DFT results

MoInO4 [I41md] / r²SCAN / net moment: 0.17 μB per atom
Tl3AsO4 [P63] / HSE06 / computed band gap: 3.54 eV